Task: estimate the r²SCAN+U and HSE06 result for CrTiWO6 (P42nm).
Answer: static dielectric constant 34.8

Q: What does r2SCAN meta-GGA give for PbSc2S4 (Pnma)?
A: The static dielectric constant is 51.9.

Q: What does r²SCAN+U and PBEsol+U give for BiNiRhO6 (P42nm)?
A: The static dielectric constant is 33.2.

Task: estimate the r²SCAN and HSE06 result for PdRhF6 (P21/c).
Answer: static dielectric constant 7.1

Task: estimate the r²SCAN and r²SCAN+rVV10 result for KSmSe2 (R-3m).
Answer: static dielectric constant 12.0

Task: estimate the r2SCAN meta-GGA result for Ca2AlF7 (Pnma).
Answer: static dielectric constant 6.6

Task: estimate the PBEsol+U result for CaNb3O6 (Immm).
Answer: static dielectric constant 24.7

Task: estimate the r2SCAN meta-GGA result for magnesium hexafluorostannate (MgSnF6) (R-3).
Answer: static dielectric constant 4.8

Task: estimate the r2SCAN meta-GGA result for Ba3ZrF10 (Cmcm).
Answer: static dielectric constant 10.8

Q: What does r²SCAN and r²SCAN+rVV10 give for MgInAlTe4 (I-4)?
A: The static dielectric constant is 9.5.

Task: estimate the r²SCAN and PBEsol result for Gd2OSe2 (Pnma).
Answer: static dielectric constant 19.1

Task: estimate the r²SCAN+U and HSE06 result for kröhnkite-type Na2Mn(SO4)2·2H2O.
Answer: static dielectric constant 7.5

Task: estimate the r²SCAN+U and HSE06 result for dittmarite-type KNiPO4·H2O.
Answer: static dielectric constant 7.1

Q: What does r²SCAN+rVV10 and HSE06 give for FeCH3PO3·H2O (P21)?
A: The static dielectric constant is 5.0.

Task: estimate the r2SCAN meta-GGA result for MgSnF4 (P-1).
Answer: static dielectric constant 25.5

Q: What does r²SCAN and r²SCAN+rVV10 give for C3H11NO7P2Zn (P-1)?
A: The static dielectric constant is 5.3.

Q: What does r2SCAN meta-GGA give for BaSrNF (R3m)?
A: The static dielectric constant is 20.2.

Q: What does r2SCAN meta-GGA give for calcium nitride (Ca3N2) (C2/m)?
A: The static dielectric constant is 19.6.

Q: What does r2SCAN meta-GGA give for GaSb3(PO4)6 (R3)?
A: The static dielectric constant is 6.5.

Q: What does r2SCAN meta-GGA give for K2SrP2O7 (P21/c)?
A: The static dielectric constant is 7.5.

Q: What does r²SCAN+U and HSE06 give for ZrTiF6 (R-3m)?
A: The static dielectric constant is 5.0.

Q: What does r2SCAN meta-GGA give for gallium arsenide (GaAs)?
A: The static dielectric constant is 13.6.
Experiment gives it a static permittivity of 12.5 (cubic, -43m, unclamped).

Q: What does r²SCAN+U and HSE06 give for CoPtF6 (R-3)?
A: The static dielectric constant is 4.8.

Q: What does r2SCAN meta-GGA give for KBS2O8 (P4/ncc)?
A: The static dielectric constant is 5.1.